DFT-PBE gives the (100) surface of Mg2Ti3O8 (C2/m) (4.9 Å film) a specific surface energy of 0.75 J/m^2.

DFT-PBEsol predicts that F substituting for O (next to 3 Sc) in InScCdO4 (R3m) (1 in 16) has a unit cell dimension a of 3.469 Å, a lattice parameter c of 27.78 Å, an average of the 3 shortest interatomic distances from the doping site of 2.069 Å and a ΔV<sub>atom</sub>/V<sub>atom</sub> of 1.239 %.

DFT-PBEsol predicts that a neutral vacant Mo site (site 1 of 2) in MoN (P6<sub>3</sub>/mmc) (32-atom supercell) (remark: doubtful: the average over energy may be far from the value at the Fermi level itself, and can even change the other way) has a density of states N(E) averaged over approximately E<sub>F</sub> ± 0.4 eV of 0.385 states/eV per atom.

DFT-PBEsol gives the (100) Br<sub>3</sub>CsSr surface (Pnma) (film thickness 12.6 Å) a specific surface energy of 0.22 J/m^2.

DFT-r2SCAN predicts that a neutral Cl-on-As antisite in AsCa<sub>3</sub>Cl<sub>3</sub> (Pm-3m) (28-atom cell, μ<sub>i</sub> = μ<sub>i</sub>(pure element)) has a formation energy E<sub>f</sub> of 1.56 eV.

WC gives the (11-20) AgCo surface (R-3m) (film thickness 8.1 Å) a theoretical band gap of 0.00 eV.

DFT-PBEsol gives F at the O position (next to 1 Nb and 2 Ta) in NbO<sub>5</sub>Ta (Pmc2<sub>1</sub>) (1 out of 20) a unit cell dimension a of 3.778 Å, a unit-cell edge length b of 7.412 Å, a lattice parameter c of 6.205 Å, an average of the 3 shortest interatomic distances from the doping site of 2.229 Å and a ΔV<sub>atom</sub>/V<sub>atom</sub> of 1.081 %.

DFT-PBE gives C<sub>3</sub>Nb<sub>4</sub>Ta<sub>2</sub> (C2/m) a shortest interatomic contact of 2.193 Å.

DFT-r2SCAN predicts that S substituting for Cl in a sheet of V2Cl3Br3 (16.7% S) (remark: doubtful: the cells may differ in a second way, such as a distortion that only some of them made, so their differences needn't come from the stated change) has an EA of 6.20 eV.

DFT-PBE predicts that Be2ZnCdSe3Te (Pmm2) has a theoretical density of 5.061 g/cm^3, a mean nearest-neighbour (NN) spacing of 2.386 Å, a unit cell dimension a of 3.953 Å, a unit-cell edge length b of 8.069 Å, a lattice parameter c of 5.764 Å and a mean Cd–neighbor distance (4 nearest neighbors) of 2.711 Å.

DFT-PBE predicts that the (100) ordered InAs<sub>0.6</sub>Sb<sub>0.4</sub> surface (Imm2) (film thickness 6.8 Å) has a mean nearest-neighbour (NN) spacing of 2.711 Å, a distance between the top and bottom atomic planes of the slab of 5.270 Å and a shortest interatomic contact of 2.657 Å.

MS2 gives a neutral vacant Si site (next to 3 Ge and 1 Sn) in GeSiSn (P3m1) (24-atom supercell) a density of states N(E) averaged over approximately E<sub>F</sub> ± 0.4 eV of 0.139 states/eV per atom.

DFT-PBEsol gives FTeY (R-3m) a unit cell dimension a of 4.092 Å and a lattice parameter c of 29.32 Å.

DFT-PBE predicts that Al<sub>6</sub>As<sub>3</sub>P<sub>2</sub>Sb (Cm) (remark: doubtful) has a harmonic mean of the directional hole effective masses of 0.285 m0.

DFT-PBE gives a (10-10) film of NNb (around 8 angstroms thick, outermost niobium swapped out for zirconium) a density of states N(E) averaged over approximately E<sub>F</sub> ± 0.2 eV of 0.414 states/eV per atom.

revPBE gives the (11-20) Hf<sub>2</sub>P<sub>2</sub>S surface (P-3m1) (film thickness 7.5 Å) (remark: doubtful: it includes the strain energy of another functional's geometry) a specific surface energy of 0.48 J/m^2.